Computed values

Calculations on La3Ni2Rh2Ge4 [Immm] with r2SCAN yield a ΔHf of -0.88 eV atom⁻¹.
Calculations on C11H12N4O7S [P1, no. 1] with r²SCAN+rVV10 yield an average Bader volume of C of 8.9 Å3, an average Bader volume of H of 5.2 Å3, an average Bader volume of O of 16.5 Å3, an average Bader volume of N of 10.1 Å3 and an average Bader volume of S of 7.1 Å3.